{"compound": "InP (indium phosphide)", "system": "Zr substituting for In, net charge +1 e", "method": "DFT (r2SCAN)", "⟨q_Bader⟩ over 4 P atoms at 2.5 Å from the defect centre [e]": -1.04, "⟨q_Bader⟩ over 12 In atoms at 4.2 Å from the defect centre [e]": 0.82}
{"compound": "GaN (gallium nitride)", "system": "complex formed by P substituting for N and a F interstitial, charge +3, atom: P with 2 N at 1.71 to 1.79 Å and 3 Ga at 2.15 to 2.59 Å, part of the defect", "method": "DFT (r2SCAN)", "ground-state partial charge on phosphorus from Bader analysis [e]": 1.01}